Within DFT-HSE06, a rhodium interstitial defect (Rh_i) in beta-Si3N4 (space group P63/m) (charge +1, spin 1, about S6 symmetry, nucleus: N with 3 Si at 1.76 Å and 1 Rh at 2.46 Å, 2.46 Å from the atom with the most spin, mean of 6 alike) is found to have a local p-channel spin population (PAW-sphere projection) of 0.039 electrons.
Within r2SCAN+rVV10, a gain peak (mostly the O-H stretch of OH bonded to Si) in the infrared difference spectrum (after less before, reacting groups only, field normal to the surface, 20 cm-1 line width) of the step O-MoOCl3* + H2S → O-MoOCl2(SH)* + HCl (earlier: MoOCl4 binds at O-H and loses Cl as HCl) on α-cristobalite SiO2(101) with a single-silanol density of 4.9 nm⁻² (cell covering 1.6 square nanometres) (remark: such values missed their lab check in r2SCAN+rVV10; the product may have lower forms) is found to have a harmonic normal-mode frequency of 3808 cm⁻¹.
The etch step (*Si)SiCl3 + H(g) → *Si• + SiHCl3(g) (H• breaking the last Si-Si back bond; once the site has reacted with 2 Cl2) on Si0.5Ge0.5(100)-(2×1) with one Cl per dimer atom (starting site geometry: one Si bound to Cl (2.05 Å), Cl (2.06 Å), Cl (2.06 Å) and Si (2.46 Å), cell area: 1.22 nm²) was studied in HSE06-D3(BJ)//r2SCAN+rVV10 with a CCSD(T) cluster correction (remark: not checked against measurements; includes the strain of a crowded layer; one random arrangement of the alloy), where its E_ads of the reactant prior to reaction (more negative = stronger binding) equals -0.01 eV.
an O vacancy with added NH near the interface of orthorhombic HfO2(100) on amorphous SiO2 (0.7 Å into the orthorhombic HfO2 from interface 1) was studied in HISS (remark: one site in one model; a lower state of another sort isn't counted; the passivant doesn't stay bonded at the defect; its depth differs with its charge; not checked against measurements), where its BE relative to a free NH radical (positive = bound), charge state +2 initial and final equals 2.01 eV.
substitutional F at the O site in a-InGaZnO with In:Ga:Zn = 1:3:2 (Fermi level at the CB minimum, reservoirs ½F2 and ½O2) was studied in HISS (remark: a learned potential made the glass; not checked against measurements), where its standard deviation of the defect formation energy across sites (q = +1) equals 0.39 eV.
the reaction ZrCpCl3* → Zr(cyclo[CCHCHCHCH])Cl3* + H* on Si-terminated ZrSi2(021) (axes c < a < b) was studied in harmonic transition-state theory on r2SCAN+rVV10//rev-vdW-DF2 (remark: the same calculation in rev-vdW-DF2 missed its lab check on barriers; the barrier may be too low, as DFT didn't follow the whole path), where its log10 of the forward rate coefficient in s⁻¹ at 200 °C equals 0.4, its log10 of the forward rate coefficient in s⁻¹ at 300 °C equals 2.5, its log10 of the forward rate coefficient in s⁻¹ at 400 °C equals 4.1, its log10 of the reverse rate coefficient in s⁻¹ per surface site at 300 °C, for unit coverages of the reacting species equals -2.1 and its log10 of the fraction of gas-phase collisions with the surface that lead to reaction at 300 °C equals -2.7.
Interstitial C paired with interstitial O in Ru (space group P63/mmc) (supercell: 96 sites, separation: 4.14 Å, shared host neighbors: none, Ru neighbors: 6 for C, 4 for O) was studied in DFT-r2SCAN (remark: not checked against measurements; may not be converged with the cell's size), where its binding energy (positive for attraction) equals 0.021 eV.
Within DFT-r2SCAN, the aluminum–silicon complex (Al_Ge–Si_Ge) in tetragonal GeO2 (charge -1, atom: O with 1 Si at 1.76 Å, 1 Ge at 1.88 Å and 1 Al at 1.89 Å, 1.8 Å from the defect) is found to have a ground-state partial charge on oxygen from Bader analysis of -1.51 e and a change in O Bader charge relative to the perfect crystal of -0.22 e.
Within rev-vdW-DF2, the reaction (CH3)2NNH2* → N(CH3)2* + NH2* on Mo(110) precovered with 2.3 (EtCp) per nm² (1.75 nm² cell) is found to have a breaking N–N bond length in the transition state of 1.82 Å, an imaginary frequency of the transition state (magnitude, rigid slab) of 514 cm⁻¹, a net Bader charge of the adsorbate at the transition state of -0.26 e and a zero-point energy correction to the forward activation energy of -0.07 eV.
The band of the bend of CH bonded to two C (mixed with the C-C stretch of CH bonded to two C; the highest in wavenumber of 9 such; one mode per cell) at the reacting site after the step O-H* + SiPh(OMe)3 → O-SiPh(OMe)2* + MeOH on hydroxylated α-Al2O3(0001), with 15.3 bridging OH per nm² (1.4 nm² cell) was studied in DFT-PBEsol (remark: not checked against measurements; the product may have lower forms), where its out-of-plane IR intensity per cell equals 0.4 km/mol.
Within PBEsol on HSE06 geometries, the platinum–sulfur complex (Pt_Si–S_Si) in diamond cubic Si (space group Fd-3m) (charge -1, spin 1/2, about Cs symmetry, nucleus: Si with 4 Si at 2.36 to 2.37 Å, 5.96 Å from the atom with the most spin, mean of 2 alike) (remark: this charge is never the stable one; the isotropic part lacks core polarization) is found to have an isotropic part of the ²⁹Si hyperfine tensor of -25.2 MHz and an axial component b of the ²⁹Si hyperfine tensor (A∥ = a + 2b) of -3.40 MHz.
the post-reaction complex of the gas-phase protolysis IrF6 + CH3C(O)OH → Ir(CH3C(O)O)F5 + HF (quartet electronic state) was studied in ωB97X-D3(BJ), where its ΔS with respect to the free reactants at 298 K and 1 bar equals -123.6 J/(mol K), its Hirshfeld partial charge summed over the first reactant's atoms equals -0.48 e and its summed atomic spin populations Σρ_spin of the reactant 1 fragment equals 2.01.
Within DFT-r2SCAN, rutile-phase GeO2 (space group P42/mnm) with 2.08% of the Ge atoms replaced by W (7.5×10²⁰ cm⁻³) (periodic array of neutral dopants, undoped r2SCAN lattice, site symmetry mmm, no SOC) (remark: not checked against measurements; another form is close in energy, and other methods may prefer it; dopant states pin the Fermi level, so the carrier count is an estimate) is found to have a percentage contribution of tungsten to the conduction band minimum (CBM) of 0.3 % and an E_c(minority spin) − E_c(majority spin) of 0.009 eV.
Within DFT-r2SCAN, ferroelectric orthorhombic HfO2 (space group Pca21) with 3.12% of the anion sites occupied by S (supercell of Hf32O62S2, σ_ij = 0 for all components) (remark: not checked against measurements) is found to have a mean electronic dielectric constant of 4.91.
A Ti atom (bonded to 5 N at 2.08 to 2.14 Å and 1 O at 2.09 Å; bonded to the added O; 2.1 Å into the electrode from the electrode's outer plane) at O on N's site (in the electrode's outer plane) in a stack of monoclinic ZrO2(010) between TiN(001) electrodes was studied in r2SCAN ΔSCF (remark: atoms' shifts narrowly missed their lab check; one small model of the interface; the stack has a lower, rebuilt form; the stack's own moments are left out), where its Ti 2p3/2 CEBE (zero at E_F, scale calibrated to one measured line) equals 455.07 eV and its ΔBE of Ti 2p (reference: mean line inside the electrode, defect absent) equals -0.05 eV.
The fluorine–germanium complex (F_C–Ge_Si) in 4H-SiC (4H phase, S = 1/2 center at the Si h site and C k site, net charge 0 e, local symmetry close to C1) was studied in PBEsol on HSE06 geometries, where its N↑ − N↓ summed over all C atoms equals 0.30 electrons, its N↑ − N↓ summed over all F atoms equals 0.02 electrons, its N↑ − N↓ summed over all Ge atoms equals 0.01 electrons and its N↑ − N↓ summed over all Si atoms equals 0.68 electrons.
Ru(CO) adsorbed on Ru/Si-terminated CsCl-type RuSi(110) precovered with 8.2 SiCl per nm² (0.97 nm² of surface per periodic cell) was studied in optB88-vdW//rev-vdW-DF2 (remark: the same calculation in rev-vdW-DF2 missed its lab check on clean surfaces; the layer rearranges into a higher form than its reference, and a lower one may exist; the layer has a lower arrangement that the search missed; the search may have missed a lower arrangement of the layer; the layer is metastable), where its E_f (vs. Ru(s), CH4(g), H2O(g), H2(g)) equals -0.68 eV and its adsorption energy penalty vs. the clean surface (positive = weaker binding) equals -3.10 eV.
Those unreacted N-H bonds that were held in place (3 per cell) around the step N-H* + N-Hf(NH2)3* → (N)2Hf(NH2)2* + NH3 (earlier: HfCl4 binds at N-H and loses Cl as HCl, then NH3 replaces the grafted group's Cl with NH2, releasing HCl (three times)) on AlN(10-10) surface with each top-layer Al capped by one NH2 and each top-layer N by one H (cell covering 0.9 square nanometres) was studied in finite-field PBEsol (remark: not checked against measurements; another conformer than in r2SCAN+rVV10; each bond is taken as a local mode), where its sum of the infrared intensities of their stretching vibrations before the step, for light polarized along the surface normal equals 100 km/mol.
Within HSE06 ΔSCF on r2SCAN geometries, a Zn atom (neighbours O at 1.92, 1.98 and 2.14 Å; H at 1.64 Å; nearest metal Zn at 2.72 Å; 1.64 Å from the defect) at an O vacancy with one H 4.2 Å away (charge -1; as H on metal; the missing O was bonded to 2 In, 1 Ga and 1 Zn; the metals nearest to the vacant site are In at 1.6 Å, In at 2.0 Å, Zn at 2.2 Å, Ga at 3.3 Å and Ga at 3.4 Å) in amorphous InGaZnO4 (remark: not checked against measurements; a learned potential made the glass; metals trap two of the electrons, and in HSE06 such forms are almost never as stable as charge +1; without the cell's charged background, about 0.2 eV higher per unit of positive charge) is found to have a Zn 2p XPS binding energy shift vs. the mean over Zn atoms in the defect-free film of 0.09 eV.
the aqueous oxidation of the In-As bond of In(OH)2(H2O)-AsH2 (a cluster model of InAs) by Cl2 (3 further explicit waters, etchant at 1 mol/L, multistep oxidation) was studied in ωB97M-V/C-PCM//B3LYP-D4 (remark: this method missed its lab check; the change with temperature is unreliable; another path, with a much lower barrier, may be taken instead; rough, as its top isn't a saddle; the metal has fewer neighbors than in many solids, so may react far more easily than its film; the metal may hold too few waters; ωB97M-V's barriers on metals are below measured ones), where its log₁₀(k_TST/s⁻¹) per bond (80 °C, [etchant] = 1 M) equals 11.7.
Within DFT-r2SCAN, migration of the silver interstitial in zinc blende AlAs (space group F-43m) (path: the lowest for long-range travel, charge +1) (remark: a rival form or path lies close; not checked against measurements) is found to have an E_m(ΔV/V_0 = -1.5%, hydrostatic strain) of 0.323 eV, an E_m(ΔV/V_0 = +1.5%, hydrostatic strain) of 0.260 eV, a migration energy at -2% biaxial strain in the (001) plane for the most favorable orientation of 0.341 eV, a migration energy at +2% biaxial strain in the (001) plane for the most favorable orientation of 0.256 eV, a migration energy at -1% strain under uniaxial stress along [110], most favorable orientation of 0.290 eV and a migration energy at +1% strain under uniaxial stress along [110], most favorable orientation of 0.270 eV.
Within r2SCAN on r2SCAN+rVV10 geometries, a C atom (bonded to H, O and C) of intact adsorbed MeCHO on hydroxylated anatase TiO2 (001) facet with 4.7 singly coordinated OH groups per nm² (adsorption density 0.78 nm⁻²) (remark: the real surface's full reconstruction is left out; at best metastable, as a reacted form is lower; less sure, as electrons probably drifted into a level that the hole pulls down) is found to have a Bader charge of C with the core hole (hole charge included) of -0.09 e and a change in adsorbate Bader electron population from the ground state to the core-hole state (overestimates electron transfer) of 0.33.
Within DFT-r2SCAN, a Ge dangling bond (backed by two Si and one Ge) with added OH near the interface of SiO2 on relaxed Si0.5Ge0.5(001) (0.9 angstroms inside the Si0.5Ge0.5 from interface 1) (remark: one site in one model; the site was built around H, so may be tight; a lower structure may be missing; not checked against measurements) is found to have a BE relative to a free OH radical (positive = bound), charge state 0 initial and final of 3.99 eV, an OH removal energy to a free OH radical with E_F at the Si0.5Ge0.5 valence-band maximum of 3.99 eV, an OH-radical binding energy, positive if bound, Fermi level at the gap center of Si0.5Ge0.5 of 3.78 eV and an E_b (positive = bound) vs. free OH radical, E_F = E_CBM of Si0.5Ge0.5 of 3.48 eV.
Within rev-vdW-DF2 on r2SCAN+rVV10 geometries, the reaction Si-Si + HBr → Si-Br + H-Si of one molecule with one Si-Si bond in amorphous hydrogenated silicon with 10 at.% hydrogen content (simulated as H12Si108) (at one 2.43 Å bond selected for its low-energy transition state, attacked Si coordinated to 4 Si, leaving Si to 4 Si at 94°, 104° and 126° to that bond) (remark: barely checked against measurements; a learned potential made the glass; probably about 0.2 eV too low, to judge by coupled cluster on molecules) is found to have an E_a (from the molecule's lowest state next to the bond) of 0.27 eV.
a Janus monolayer of SnS-type Si2STe with the SiS half above and the SiTe half below (after relaxation of an initially polar structure) was studied in PBEsol with spin-orbit coupling (remark: not checked against measurements; another form is lower than the polar one), where its valence band maximum relative to the vacuum above, at 0.68 of the way from Γ to X equals -4.108 eV and its conduction band minimum relative to the vacuum above (at 0.19 of the way from X to S) equals -3.711 eV.
A Hf atom (bonded to 7 O at 2.04 to 2.67 Å; 3.4 Å from the defect's centre; 2.3 Å into the amorphous HfO2 from the SiO2/HfO2 interface nearest the channel's upper face) at an O vacancy (charge +2; 3.5 Å into the amorphous HfO2 from the SiO2/HfO2 interface nearest the channel's upper face) in a stack of HfO2 on SiO2/Si(110) was studied in HSE06 ΔSCF (remark: atoms' shifts narrowly missed their lab check; one small model of the interface; includes a wider rearrangement of the stack; atoms move off their sites; the defect has rebonded away from its first site; without the defect, a final state kept from drawing electrons into an empty level; a final state kept from drawing electrons into an empty level; the frozen core made Hf's shifts 21% too large in test molecules), where its defect-induced shift in the Hf 4f binding energy of the same atom equals 0.80 eV.
substitutional Rh on the Pt site adjacent to a Se vacancy in freestanding single-layer 1T-PtSe2 was studied in r2SCAN+rVV10 + spin-orbit coupling (remark: such values missed their lab check), where its (+/0) level relative to the valence band maximum equals -0.14 eV, its (+/0) level's depth below the conduction band minimum equals 1.53 eV, its CTL (+1/0) w.r.t. vacuum equals -5.89 eV, its (0/−) level relative to the valence band maximum equals 0.79 eV, its (0/−) level's depth below the conduction band minimum equals 0.61 eV and its CTL (0/-1) w.r.t. vacuum equals -4.97 eV.
Within binary-encounter-Bethe (BEB) theory on G0W0 levels//ωB97X-D3(BJ), gaseous GeMe3(OCH2CF3) (name: trimethyl(2,2,2-trifluoroethoxy)germane) (remark: not checked against measurements) is found to have an incident electron energy at maximum ionization cross section of 86 eV.
Within r2SCAN+rVV10, Ba/Ta co-doped tetragonal Hf0.5Zr0.5O2 (P42/nmc) with 3.12% Ba and 6.25% Ta on the cation sites (relaxed lattice parameters and positions (zero stress), one Zr15Hf14Ta2BaO64 SQS, no configurational averaging) (remark: not checked against measurements; the tetragonal cell is distorted, and is tetragonal only on average) is found to have a Hill average of the bulk modulus, K_H of 149 GPa and a polycrystalline shear modulus in the Hill approximation of 57 GPa.
Al- and Ta-codoped o-ZrO2 (Pca2₁), Al at 6.25% and Ta at 6.25% of the cation sublattice (epitaxially strained to the (001) plane of the polar phase at -2% biaxial strain, in its own lowest-energy orientation, single Zr28Al2Ta2O64 SQS) was studied in r2SCAN+rVV10, where its V per cation equals 33.56 Å3 and its (σ_xx + σ_yy)/2 with z along the plane normal, tensile positive equals 0.8 GPa.
Within rev-vdW-DF2, the band of the bend of CH bonded to two C and Co (mixed with the bend of CH bonded to two C; the highest in wavenumber of 3 such; 2 modes per cell) at the reacting site after the step aniline → NHPh* + H* (aniline dissociates at a bond to H) on uncovered (0001) face of cobalt (cell covering 0.8 square nanometres) (remark: not checked against measurements; the product may have lower forms) is found to have an out-of-plane IR intensity per cell of 0.2 km/mol.
Within RPBE on r2SCAN geometries, Bi on W's site in W (space group Pm-3n) (the lowest of the inequivalent sites) (remark: not checked against measurements) is found to have a solution energy of Bi relative to bulk Bi of 3.75 eV.